Simulation summary

Task: estimate the PBE0-D3(BJ)//ωB97X-D3(BJ) result for dissociative electron ionisation of an isolated GeCl2(OH) molecule into GeCl2⁺, neutral OH and 2 outgoing electrons (remark: not checked against measurements).
Answer: thermochemical threshold energy at 0 K 12.22 eV

Q: What does B2GP-PLYP-D3(BJ)//ωB97X-D3(BJ) give for dissociative ionization of gaseous SrH2 into SrH + H⁺ + 2 e⁻ by electron impact (remark: not checked against measurements)?
A: The thermochemical threshold energy at 0 K is 15.83 eV.

Q: What does PBE0-D3(BJ)//ωB97X-D3(BJ) give for the PF2⁺ + Br + 2e⁻ channel in electron ionization of gaseous PF2Br (remark: not checked against measurements)?
A: The thermochemical threshold energy at 0 K is 12.00 eV.

Q: What does ωB97M-V//ωB97X-D3(BJ) give for the gas-phase dissociative ionization e⁻ + TiF4(NCMe) → TiF4⁺ + MeCN + 2 e⁻ (NCMe: acetonitrile) (remark: not checked against measurements)?
A: The thermochemical threshold energy at 0 K is 14.89 eV.